Calculated properties

- monoclinic VS (P2/c, no. 13): r2SCAN+rVV10 largest atomic moment 2.31 μB, magnetisation 0.00 T, lead of parallel spins over the best other order -314 meV per magnetic atom
- monoclinic MoIrPt2 (C2/m, no. 12): r2SCAN density 18.84 g/cm³, cohesive energy 6.30 eV/atom, states at Fermi level 0.619 per eV per atom
- monoclinic Ag4W9S18I4 (C2, no. 5): r2SCAN+rVV10 shear modulus 21 GPa, Young's modulus 54 GPa
- CrTe3 (P-1): r2SCAN+D4 largest atomic moment 3.00 μB, magnetisation 0.00 T, size of the spin polarisation at Fermi level 0.00 %, lead of parallel spins over the best other order -10 meV per magnetic atom